Task: estimate the PBE+D3(BJ) result for a neutral missing Hf atom (V_Hf) (next to 6 Se) in HfSeTe [#156] (36-atom cell, chemical potentials of the pure elements).
Answer: formation energy 6.56 eV